Calculated properties

With r2SCAN meta-GGA, we obtain for Pu2N2Te in I4/mmm a colour CIELAB (L*) of 62, a colour CIELAB (a*) of 0.00, a colour CIELAB (b*) of -3 and a colour CIELAB (C*) of 3.
With r2SCAN meta-GGA, we obtain for Mg6Pt2In in Immm a colour CIELAB (L*) of 90, a colour CIELAB (a*) of -1, a colour CIELAB (b*) of 6 and a colour CIELAB (C*) of 6.